* α-alumina, interstitial Pd atom (Pd_i): HSE06 hybrid DFT (remark: the guest may have taken a host atom's site) Pd–O nearest-neighbour bond length for charge +4 1.93 angstrom, Pd–O nearest-neighbour bond length for charge +3 1.95 angstrom
* t-zirconia, Pd replacing Zr (Pd_Zr): DD-RSH-CAM Pd–O nearest-neighbour bond length for charge +6 1.90 angstrom, Pd off-site displacement, q = +6 0.80 angstrom, Pd–O nearest-neighbour bond length for charge +2 1.91 angstrom, Pd off-site displacement, q = +2 0.30 angstrom, Pd–O nearest-neighbour bond length for charge 0 1.96 angstrom, Pd off-site displacement, q = 0 0.43 angstrom